First-principles data

crystal  symmetry  theory  remark  result
I8BrCl3  P1  r²SCAN+D3(BJ)  doubtful: it relaxed to a cell whose proportions differ from the given one's by over 8%  calculated band gap 1.55 eV
SnPbCl2I2  P-1  B1WC  doubtful: it includes the strain energy of another functional's geometry  ΔE_mix vs. C2/m PbClI and C2/m SnClI 0.275 meV atom⁻¹